r2SCAN meta-GGA predicts that ordered PbS₀.₂₅Te₀.₇₅ in P4/mmm, tetragonal (+2% uniaxial strain along [001], other dimensions held) has a computed smallest direct gap of 0.452 eV.
HSE06@PBE gives SnC in P63mc (+1.6% uniaxial strain along [11-20]) a computed smallest direct gap of 1.481 eV.
revTPSS predicts that RbCdSbCl₆ in P312, trigonal (+2.4% biaxial strain in the (0001) plane) has a computed smallest direct gap of 3.568 eV.
DFT (PBEsol) predicts that MgCd4Zn2Te7 in Imm2 (+1% uniaxial strain along [100]) has a computed smallest direct gap of 0.883 eV.